NaV4O5 (P1) by r²SCAN+U -> density 4.92 g cm⁻³, energy relative to competing phases 41 meV per atom
PaO2H (Fm-3m) by r²SCAN -> density 11.11 g cm⁻³, energy relative to competing phases 179 meV per atom, E_coh 6.29 eV per atom
SrNiSi2O6 (I4/m) by r²SCAN+U -> density 3.70 g cm⁻³
PbSb2Te4 (R-3m) by r²SCAN -> density 6.63 g cm⁻³, energy relative to competing phases 7 meV per atom, E_coh 2.65 eV per atom
Ca2ThMoO6 (P21) by r²SCAN+U -> density 6.16 g cm⁻³, energy relative to competing phases 86 meV per atom
Ra2LaBiO6 (R3) by r²SCAN -> density 7.93 g cm⁻³, energy relative to competing phases 158 meV per atom, E_coh 4.99 eV per atom
strontium neodymium telluride SrNd2Te4 (I-42d) by GGA-PBE -> density 6.48 g cm⁻³, energy relative to competing phases 21 meV per atom
Ti2VSi6 (C222) by GGA-PBE -> density 4.25 g cm⁻³, energy relative to competing phases 13 meV per atom, E_coh 5.34 eV per atom, density of states at the Fermi level 0.34 per eV per atom
CsK (P-6m2) by GGA-PBE -> density 1.52 g cm⁻³, energy relative to competing phases 24 meV per atom, E_coh 0.77 eV per atom, density of states at the Fermi level 1.06 per eV per atom
cesium lithium manganese fluoride Cs2LiMn3F12 (R-3m) by r²SCAN -> density 4.04 g cm⁻³, energy relative to competing phases 9 meV per atom, E_coh 4.29 eV per atom
intermetallic La2MgMnNi8 (P-4m2) by r²SCAN -> density 7.83 g cm⁻³, E_coh 4.39 eV per atom, density of states at the Fermi level 0.719 per eV per atom
potassium silver indium fluoride K2AgInF6 (R-3) by r²SCAN -> density 4.14 g cm⁻³, energy relative to competing phases 11 meV per atom, E_coh 3.83 eV per atom
cesium manganese sulfide Cs2MnS2 (Ibam) by GGA-PBE -> density 3.84 g cm⁻³, energy relative to competing phases -38 meV per atom, E_coh 3.31 eV per atom
Fe2OCl4 (C2/m) by r²SCAN+rVV10 -> density 3.12 g cm⁻³, energy relative to competing phases 38 meV per atom, E_coh 3.82 eV per atom
YCoSn (P-62m) by r²SCAN+rVV10 -> density 7.45 g cm⁻³, E_coh 4.73 eV per atom, density of states at the Fermi level 0.568 per eV per atom
AgInF4 (I41/a) by r²SCAN -> density 6.10 g cm⁻³, energy relative to competing phases 65 meV per atom, E_coh 3.65 eV per atom
FeAsO4 (P3121) by r²SCAN -> density 3.64 g cm⁻³, energy relative to competing phases 18 meV per atom, E_coh 4.59 eV per atom; vs measured: FeAsO4 (monoclinic, P21/c): density 4.32 g/cm³ (single crystal, specific gravity)
rubidium bismuth fluoride RbBi2F7 (R-3m) by r²SCAN -> density 6.00 g cm⁻³, E_coh 3.82 eV per atom
scandium chromium vanadium oxide ScCrV2O6 (Ibca) by r²SCAN+U -> density 4.60 g cm⁻³, energy relative to competing phases 13 meV per atom
TiOSe (Pmmn) by r²SCAN+rVV10 -> density 4.60 g cm⁻³, energy relative to competing phases 85 meV per atom, E_coh 5.75 eV per atom
SrMg(CO3)2 (R-3c) by r²SCAN -> density 3.36 g cm⁻³, energy relative to competing phases 11 meV per atom, E_coh 5.90 eV per atom
Pt2SeBr2 (I-4m2) by r²SCAN -> density 8.22 g cm⁻³, energy relative to competing phases -12 meV per atom, E_coh 3.68 eV per atom
silver manganese oxide AgMn2O4 (Imma) by r²SCAN+U -> density 5.78 g cm⁻³
ilmenite-type NaMnCl3 by r²SCAN+U -> density 2.62 g cm⁻³, energy relative to competing phases 5 meV per atom; vs measured: density 2.62 g/cm³ (ilmenite type, 293 K, immersion in toluene)
As4Te3 (R-3m) by r²SCAN+rVV10 -> density 6.33 g cm⁻³, E_coh 2.71 eV per atom, density of states at the Fermi level 0.09 per eV per atom
potassium molybdenum oxide K2Mo5O15 (C2/m) by r²SCAN+rVV10 -> density 4.39 g cm⁻³, energy relative to competing phases 19 meV per atom, E_coh 5.59 eV per atom, density of states at the Fermi level 0.05 per eV per atom
NaRa2OsO6 (P-3m1) by r²SCAN -> density 8.40 g cm⁻³, energy relative to competing phases 34 meV per atom, E_coh 5.04 eV per atom, density of states at the Fermi level 0.35 per eV per atom
intermetallic VCoNi5 (Cm) by r²SCAN -> density 8.86 g cm⁻³, E_coh 4.73 eV per atom, density of states at the Fermi level 0.963 per eV per atom
CsLiAu2S2 (Cmme) by r²SCAN+rVV10 -> density 6.62 g cm⁻³, E_coh 3.52 eV per atom
magnesium cobalt aluminum selenide MgCo2AlSe4 (I-4) by r²SCAN -> density 4.42 g cm⁻³, E_coh 3.84 eV per atom
Ge2SiO6 (C2/m) by r²SCAN+rVV10 -> density 4.90 g cm⁻³, energy relative to competing phases 112 meV per atom, E_coh 5.51 eV per atom
Si4BiAs5 (Cm) by r²SCAN+rVV10 -> density 4.58 g cm⁻³, energy relative to competing phases 51 meV per atom, E_coh 3.76 eV per atom